Calculated properties

Compound	Space group	System	Theory	Remark	Result
NbHf3O8	P-4m2	+1.6% isotropic strain within the (110) plane	RPBE	doubtful: the average over energy may be far from the value at the Fermi level itself, and can even change the other way	density of states within about 0.4 eV of the Fermi level 0.259 states/eV per atom
MoSi7C8	R3m	+1% [0001] uniaxial strain	PBEsol	-	density of states within about 0.4 eV of the Fermi level 0.124 states/eV per atom; energy relative to the unstrained cell 1.673 meV/atom; uniaxial stress, positive in tension 5.027 GPa
ScMn2AlC	P4/mmm	no spin	WC	-	density of states within about 0.4 eV of the Fermi level 1.011 states/eV per atom
Cu2SSe	P3m1	-	PW91	-	density of states within about 0.4 eV of the Fermi level 0.350 states/eV per atom
TiFeTe4	P2/m	-2% biaxial strain in the (100) plane	rVV10	-	density of states within about 0.4 eV of the Fermi level 0.760 states/eV per atom; largest spin moment on one atom 1.530 μB; energy relative to the unstrained cell 4.906 meV/atom; mean in-plane stress, positive in tension -1.360 GPa
B6N5As	Amm2	-	r2SCAN+D3(BJ)	doubtful	density of states within about 0.4 eV of the Fermi level 0.082 states/eV per atom
LaYCo4Cd4As4	Pm	-	r²SCAN	-	density of states within about 0.4 eV of the Fermi level 0.607 states/eV per atom
SnTe2	Fd-3m	+3% biaxial strain in (001), no Poisson relaxation	AM05	-	density of states within about 0.4 eV of the Fermi level 0.632 states/eV per atom
ScBN2	Amm2	-	PBEsol	-	density of states within about 0.4 eV of the Fermi level 0.044 states/eV per atom
SiGe2Sb4	P2_1/m	-	LDA	-	density of states within about 0.4 eV of the Fermi level 0.339 states/eV per atom
NbFeBa2O6	P4/mmm	spin-unpolarized	LDA	doubtful	density of states within about 0.4 eV of the Fermi level 0.596 states/eV per atom
Pt6Co5Fe	Cmmm	+1.5% isotropic strain within the (001) plane	PBE	-	density of states within about 0.4 eV of the Fermi level 1.136 states/eV per atom; spin polarisation near the Fermi level -59.88 %; largest spin moment on one atom 3.005 μB; energy relative to the unstrained cell 7.661 meV/atom; mean in-plane stress, positive in tension 6.114 GPa
MoPdS4	Imma	-	PBE	-	density of states within about 0.4 eV of the Fermi level 0.588 states/eV per atom
Re3NbS4Se4	Pm	-	LDA	-	density of states within about 0.4 eV of the Fermi level 0.204 states/eV per atom
SnPb6AlZr10	P-31m	-	LDA	-	density of states within about 0.4 eV of the Fermi level 0.637 states/eV per atom
Ta5Si3	P6_3/mcm	using the V5Si3 cell parameters	PBEsol	-	density of states within about 0.4 eV of the Fermi level 0.536 states/eV per atom